Calculated properties

Crystal & Case & Method & Remark & Result \\
\hline
O interstitial near the amorphous Al$_{2}$O$_{3}$/amorphous SiO$_{2}$ interface & 5.6 Å into the amorphous SiO2 from interface 1, bonded to 1 O + 1 Si at charge +1, bonded to 2 Si at charge -2 & hybrid DFT (HSE06) & one site in one model & net spin moment (charge state -1) 1 μB; length of the O atom's shortest bond, to Si (charge state -1) 1.660 Å; intrinsic atomic orbital (IAO) charge of the O atom (charge state -1) -0.56 e; largest Hirshfeld spin of one atom, on O (charge state -1) 0.83 μB \\
V_O + NH near the interface of a-SiO$_{2}$ on a-InGaZnO$_{4}$ (model no. 2) & 2.3 Å into the amorphous InGaZnO4 from interface 1 & hybrid DFT (HSE06) & one site in one model; the passivant doesn't stay bonded at the defect; the defect moves or rebonds away from this site & net spin moment (charge state +5) 1 μB; largest Hirshfeld spin of one atom, on N (charge state +5) 0.52 μB \\
H interstitial near the interfaces of a HfO$_{2}$/SiO$_{2}$/Si(110) gate stack & 3.4 Å into the Si from interface 1, the upper (110) face of Si against SiO2, bonded to 2 Si at charge +1, bonded to 1 Si at charge -1 & hybrid DFT (HSE06) & one site in one model & net spin moment (charge state +1) 0.00 μB; length of the H atom's shortest bond, to Si (charge state +1) 1.611 Å; intrinsic atomic orbital (IAO) charge of the H atom (charge state +1) -0.13 e \\
interstitially incorporated H close to where the HfO$_{2}$/SiO$_{2}$ stack meets a strained Si$_{0.75}$Ge$_{0.25}$(001) layer pseudomorphic to Si & 1.4 Å into the amorphous SiO2 from interface 1, the upper (001) face of Si0.75Ge0.25 against SiO2, bonded to 2 Si at charge +1, bonded to 1 Si at charge -1 & hybrid DFT (HSE06) & one site in one model; its rebonding leaves an atom further out short of a bond & net spin moment (charge state 0) 1 μB; length of the H atom's shortest bond, to Si (charge state 0) 1.487 Å; intrinsic atomic orbital (IAO) charge of the H atom (charge state 0) -0.16 e; largest Hirshfeld spin of one atom, on Si (charge state 0) 0.48 μB \\
interstitial Si near the interface of SiO2 on Si(001) (model 3) & 4.2 Å into the amorphous SiO2 from interface 1, bonded to 4 O at charge +2, bonded to 3 O + 1 Si at charge 0 & hybrid DFT (HSE06) & one site in one model; the defect moves or rebonds away from this site & net spin moment (charge state 0) 0.00 μB; length of the Si atom's shortest bond, to O (charge state 0) 1.639 Å; intrinsic atomic orbital (IAO) charge of the Si atom (charge state 0) 1.36 e \\
Sn substituting for Si near the interface of SiO$_{2}$ on Si$_{3}$N$_{4}$ & 1.2 Å into the amorphous SiO2 from interface 2, at a site bonded to 1 N + 3 O & hybrid DFT (HSE06) & one site in one model & net spin moment (charge state -1) 1 μB; length of the Sn atom's shortest bond, to O (charge state -1) 2.000 Å; intrinsic atomic orbital (IAO) charge of the Sn atom (charge state -1) 1.32 e; largest Hirshfeld spin of one atom, on Sn (charge state -1) 0.52 μB \\
Ge dangling bond (backed by two Ge and one Si) with added Cl near the interface of SiO2 on relaxed Si0.25Ge0.75(001) & 0.5 Å into the Si0.25Ge0.75 from interface 2 & hybrid DFT (HSE06) & one site in one model & net spin moment (charge state 0) 0.00 μB; length of the Cl atom's shortest bond, to Ge (charge state 0) 2.184 Å; intrinsic atomic orbital (IAO) charge of the Cl atom (charge state 0) -0.28 e \\
interstitial oxygen near the interface between HfO$_{2}$ and Ge(001) & 0.5 Å into the Ge from interface 1, the upper (001) face of Ge against HfO2, bonded to 2 Ge at charge +2, bonded to 1 Ge + 1 Hf at charge -2 & hybrid DFT (HSE06) & one site in one model & net spin moment (charge state +1) 1 μB; length of the O atom's shortest bond, to Ge (charge state +1) 1.747 Å; intrinsic atomic orbital (IAO) charge of the O atom (charge state +1) -0.79 e; largest Hirshfeld spin of one atom, on Ge (charge state +1) 0.41 μB \\
an O vacancy with 2 N in place of 2 O beside it near the interface of amorphous HfO2 on amorphous InGa3Zn2O8 & 0.7 Å into the amorphous InGa3Zn2O8 from interface 1 & hybrid DFT (HSE06) & one site in one model; involves a charge at which two N have bonded as N2 or its anion; the defect moves or rebonds away from this site & net spin moment (charge state +4) 0.00 μB \\
Si dangling bond (backed by three O) with added O near the interface of SiO2 on Si0.75Ge0.25(110) strained to Si & 4.3 Å into the amorphous SiO2 from interface 2 & hybrid DFT (HSE06) & one site in one model & net spin moment (charge state -1) 0.00 μB; length of the O atom's shortest bond, to Si (charge state -1) 1.528 Å; intrinsic atomic orbital (IAO) charge of the O atom (charge state -1) -1.04 e \\
one Si atom on free-standing graphene with a four-atom hole (one C and its three neighbours) & where it lands & r²SCAN+rVV10 & bonds of the sheet break open; the spin state depends on the k-mesh & net spin moment 1.98 μB \\
one H atom on a free-standing h-BN sheet, one layer thick, with a Stone–Wales bond-rotation defect & the relaxed defect's two sides differ, and one is called the upper, where it lands from above & rev-vdW-DF2 on r²SCAN+rVV10 geometries & the atom heals the defect & net spin moment 1 μB \\
P on Se's site in free-standing monolayer WSe2 (2H) under 2% biaxial tension & - & hybrid DFT (HSE06) & such sites, shapes and spins missed their lab check & net spin moment (charge -1) 0.0 μB; distance from the P atom to its nearest neighbour, W (charge -1) 2.45 Å; Bader charge of the P atom (charge -1) -0.64 e \\
one Br atom on free-standing monolayer h-BN with a four-atom hole (one N and its three neighbours) whose 6 rim atoms each carry one H & where it lands & RPBE-D3(0) on r²SCAN+rVV10 geometries & - & net spin moment 1 μB \\
W-site Nb next to a S-site P in an unsupported 2H-WS$_{2}$ monolayer & - & hybrid DFT (HSE06) & the spin is unsure; such sites, shapes and spins missed their lab check & net spin moment (charge 0) 0.0 μB \\
an extra Sb atom in hydrogenated amorphous silicon, with 10% H & charge +1, mean over cells & DFT (r2SCAN) & a learned potential made the glass & net spin moment (at the start of migration) 0.0 μB; distance from Sb to its nearest atom (at the start of migration) 2.54 Å; strain energy of the glass (at the start of migration) 1.09 eV \\
near-interfacial As DB site (backed by one In and two Ga) with chlorine added to it in the Al$_{2}$O$_{3}$/In$_{0.5}$Ga$_{0.5}$As(110) heterostructure & 0.6 Å into the In0.5Ga0.5As from interface 1, the upper (110) face of In0.5Ga0.5As against Al2O3 & hybrid DFT (HSE06) & one site in one model; the passivant doesn't stay bonded at the defect; the defect moves or rebonds away from this site & net spin moment (charge state 0) 0.00 μB; length of the Cl atom's shortest bond, to Al (charge state 0) 2.256 Å; intrinsic atomic orbital (IAO) charge of the Cl atom (charge state 0) -0.23 e \\
N_O + H near the interface of amorphous Al$_{2}$O$_{3}$ on amorphous In$_{3}$GaZn$_{2}$O$_{8}$ & 0.1 Å into the amorphous In3GaZn2O8 from interface 1 & hybrid DFT (HSE06) & one site in one model & net spin moment (charge state +2) 0.00 μB \\
O interstitial near the amorphous HfO$_{2}$/amorphous In$_{3}$GaZn$_{2}$O$_{8}$ interface & 1.0 Å into the amorphous HfO2 from interface 1, bonded to 2 Hf + 1 O + 1 Zn at charge +2, bonded to 1 Hf + 1 In + 1 Zn at charge -2 & hybrid DFT (HSE06) & one site in one model; the defect moves or rebonds away from this site & net spin moment (charge state +2) 0.00 μB; length of the O atom's shortest bond, to O (charge state +2) 1.451 Å; intrinsic atomic orbital (IAO) charge of the O atom (charge state +2) -0.51 e \\
interstitial O near the interface of amorphous HfO2 on amorphous InGaZn4O7 & 0.1 Å into the amorphous HfO2 from interface 2, bonded to 1 O at charge +2, bonded to 2 Hf + 1 In at charge -2 & hybrid DFT (HSE06) & one site in one model & net spin moment (charge state +1) 1 μB; length of the O atom's shortest bond, to O (charge state +1) 1.307 Å; intrinsic atomic orbital (IAO) charge of the O atom (charge state +1) -0.18 e; largest Hirshfeld spin of one atom, on O (charge state +1) 0.55 μB \\
O vacancy with added N near the interface of orthorhombic HfO$_{2}$(100) on amorphous SiO$_{2}$ & 0.3 Å into the orthorhombic HfO2 from interface 1 & hybrid DFT (HSE06) & one site in one model; the defect moves or rebonds away from this site & net spin moment (charge state +3) 2 μB; length of the N atom's shortest bond, to O (charge state +3) 1.215 Å; intrinsic atomic orbital (IAO) charge of the N atom (charge state +3) -0.10 e; largest Hirshfeld spin of one atom, on N (charge state +3) 1.07 μB \\
O dangling bond (backed by three Hf) with Cl in place of the O near the interface of amorphous HfO2 on monolayer WS2 & 1.5 Å into the amorphous HfO2 from interface 2 & HSE06+D3(BJ) & one site in one model & net spin moment (charge state 0) 0.00 μB; length of the Cl atom's shortest bond, to Hf (charge state 0) 2.577 Å; intrinsic atomic orbital (IAO) charge of the Cl atom (charge state 0) -0.32 e \\
interstitial hydrogen near the interface between GeO$_{2}$ and Ge(111) & 2.2 Å into the amorphous GeO2 from interface 1, bonded to 1 O at charge +1, bonded to 1 O at charge -1 & hybrid DFT (HSE06) & one site in one model; the H stays a proton, with its electrons on the stack's own atoms & net spin moment (charge state -1) 0.00 μB; length of the H atom's shortest bond, to O (charge state -1) 0.976 Å; intrinsic atomic orbital (IAO) charge of the H atom (charge state -1) 0.39 e \\
single Se atom on free-standing graphene, divacancy with 4 rim C → N substitutions & at the transition state for passing through & HSE06-D3(BJ) on r²SCAN+rVV10 geometries & the top is no saddle, but the path's highest minimum; the spin state depends on the k-mesh & net spin moment 0.00 μB \\
substitutional hafnium (Hf_In) near the interface in an amorphous HfO$_{2}$-on-In$_{2}$O$_{3}$ stack, both layers amorphous & 3.0 Å into the amorphous In2O3 from interface 1, at a site bonded to 6 O & hybrid DFT (HSE06) & one site in one model & net spin moment (charge state +1) 0.00 μB; length of the Hf atom's shortest bond, to O (charge state +1) 2.035 Å; intrinsic atomic orbital (IAO) charge of the Hf atom (charge state +1) 1.62 e \\
vacant O site near the boundary between non-crystalline ZrO$_{2}$ and non-crystalline SiO$_{2}$ & 4.0 Å into the amorphous ZrO2 from interface 2, at a site bonded to 3 Zr & hybrid DFT (HSE06) & one site in one model & net spin moment (charge state +2) 0.00 μB; shortest distance across the vacancy, Zr-Zr (charge state +2) 3.30 Å \\
O vacancy near the interface between amorphous Al$_{2}$O$_{3}$ and monolayer WSe$_{2}$, Al$_{2}$O$_{3}$ on top & 5.5 Å into the amorphous Al2O3 from interface 2, at a site bonded to 3 Al & HSE06+D3(BJ) & one site in one model & net spin moment (charge state 0) 0.00 μB; shortest distance across the vacancy, Al-Al (charge state 0) 2.54 Å \\
extra hydrogen atom in an interstitial position near the SiO$_{2}$/SiC(11$\bar{2}$0) boundary (4H polytype) & 0.1 Å into the amorphous SiO2 from interface 1, bonded to 1 C at charge +1, bonded to 2 Si at charge -1 & hybrid DFT (HSE06) & one site in one model & net spin moment (charge state +1) 0.00 μB; length of the H atom's shortest bond, to C (charge state +1) 1.105 Å; intrinsic atomic orbital (IAO) charge of the H atom (charge state +1) 0.26 e \\
single Ti interstitial in amorphous SiOₓ, x = 1.5 & charge +3, mean over cells' lowest sites & DFT (r2SCAN) & the glass is a bond-switching model & net spin moment 1 μB \\
near-interface Si vacancy bearing 3 H atoms in the Si$_{3}$N$_{4}$/Si(001) stack & 1.2 Å into the Si from interface 1 & hybrid DFT (HSE06) & one site in one model & net spin moment (charge state -1) 0.00 μB \\
In vacancy near the interface of Al$_{2}$O$_{3}$ on In-terminated InP(001) & 0.2 Å into the InP from interface 1, the upper cation-terminated (001) face of InP against Al2O3, at a site bonded to 3 O + 2 P & hybrid DFT (HSE06) & one site in one model; the defect moves or rebonds away from this site & net spin moment (charge state +2) 1 μB; shortest distance across the vacancy, O-P (charge state +2) 1.51 Å; largest Hirshfeld spin of one atom, on P (charge state +2) 0.46 μB \\
interstitial H near the orthorhombic Hf$_{0.5}$Zr$_{0.5}$O$_{2}$(100)/amorphous Al$_{2}$O$_{3}$ interface & 5.4 Å into the amorphous Al2O3 from interface 2, bonded to 1 O at charge +1, bonded to 2 Al at charge -1 & hybrid DFT (HSE06) & one site in one model; its depth differs with its charge & net spin moment (charge state -1) 0.00 μB; length of the H atom's shortest bond, to Al (charge state -1) 1.613 Å; intrinsic atomic orbital (IAO) charge of the H atom (charge state -1) -0.25 e \\